At the r²SCAN level, Nb6GaSn (Pm-3, no. 200) shows a net magnetization of 0.21 Bohr magnetons per atom.